tetragonal CoLaBaO4 (#107)
functional: AM05
volume: 13.8 Å³/atom

orthorhombic HgCd2MgO4 (#65)
functional: WC
volume: 12.5 Å³/atom